Formula, System, Functional, Remark, Distance of the lanthanum atom from its nominal lattice position [Å]
c-boron arsenide, "La_B center, neutral, La relaxed off the site", r²SCAN, its structure depends on the supercell's size, 0.92